Calculated properties

## C4O6 (P2_1/c)
HSE06+D3(BJ) results
electron effective mass m*: 0.73 m₀

## MgTe (F-43m), at 4.5 GPa
HSE06 results
electron effective mass m*: 0.35 m₀

## ScCa2O3F (P4/nmm)
WC results
electron effective mass m*: 0.51 m₀

## Zn2Cd3MgSe6 (Cm)
r2SCAN results
electron effective mass m*: 0.13 m₀

## Mg3MoN4 (Pmn21)
MS-B86bl results
remark: doubtful
electron effective mass m*: 2.06 m₀

## Lu3O4I (P4/mmm)
SCAN results
electron effective mass m*: 0.79 m₀

## TaO2 (I4_1/a)
WC results
electron effective mass m*: 1.53 m₀

## ZnCd2Mg2O5 (Cm)
r2SCAN results
electron effective mass m*: 0.24 m₀

## B4N2PAs (Cm)
r2SCAN results
electron effective mass m*: 0.26 m₀

## TaGaBa2O6 (Fm-3m)
PBEsol results
remark: doubtful
electron effective mass m*: 1.14 m₀

## C4H5IN2O (P-1), under an applied pressure of 2 GPa
rVV10 results
remark: doubtful
electron effective mass m*: 1.36 m₀

## BiSc3SeO5 (P2_1/m)
PBEsol results
remark: doubtful
electron effective mass m*: 0.95 m₀